ordered Mg0.25Hg0.5Zn0.25Se (R3m), under uniaxial strain of +0.8% in the [0001] direction by PBEsol → wavenumber of the lowest-lying optical phonon at the Brillouin zone centre (negative if imaginary) 20.09 cm^-1